a-Ga-Zn-O (cation ratio Ga:Zn = 1:2), Ga atom (bonded to 4 O; 3.21 Å from the defect) at an O vacancy (charge +2; the missing O was bonded to 1 Ga and 2 Zn; nearest metals Zn at 1.9 Å, Ga at 2.2 Å, Zn at 2.6 Å, Ga at 3.2 Å and Ga at 3.9 Å); HSE06 on r2SCAN geometries (remark: such values missed their lab check; a learned potential made the glass; includes a lasting rearrangement of the glass); ⁷¹Ga quadrupolar coupling constant C_Q -19.0 MHz
H-terminated Si(001)-(2×1) under +1.5% biaxial strain, neutral S atom on Si's site, 2.44 nm² cell; RPBE//r2SCAN+rVV10 (remark: r2SCAN+rVV10 missed its lab check; may include the trapping of the dopant's carrier); E_seg(9→4), inter-row site, negative = favourable 0.05 eV; E_seg(9→4), site below a dimer row, negative = favourable 0.07 eV; E(layer 6) − E(layer 9) 0.00 eV; E_seg(L9→L1), that site's H going to ½ H2(g), negative if favourable -1.23 eV
gas-phase abstraction step [Cu(dmap)2] + OH → [Cu(CH3N(CH3)CH2C(CH3)O)(dmap)] + H2O, dmap: 1-dimethylamino-2-propoxide; transition-state theory with Eckart tunneling on ωB97M-V//ωB97X-D3(BJ) (remark: not checked against measurements; spin-contaminated; overstated, as the saddle lies below the reactants); common logarithm of the limiting high-pressure reaction probability per collision at 100 °C -0.4; common logarithm of the limiting high-pressure reaction probability per collision at 200 °C -1.2; common logarithm of the limiting high-pressure reaction probability per collision at 300 °C -1.8; common logarithm of the limiting high-pressure reaction probability per collision at 400 °C -2.1
B4 ZnO, vacancy on the Zn sublattice adjacent to substitutional S on the O site, in its lowest form at each charge; DFT (r2SCAN) (remark: not checked against measurements); relaxation volume of the defect with charge -2, electron chemical potential at the VBM 5.7 Å³; relaxation volume in charge state -2 with the Fermi level at the conduction band minimum 2.4 Å³; dE_f/dε_∥ ((001) biaxial strain, tension positive, charge state -2, EF = E_VBM) -58 meV/%; rate of change of the formation energy with uniaxial-stress tensile strain along [100], q = -2, Fermi energy at the valence band edge, lowest value over orientations -16 meV/%; max. dE_f/dε over orientations (uniaxial stress ∥ [100], tensile ε > 0, q = -2, EF = E_VBM) -15 meV/%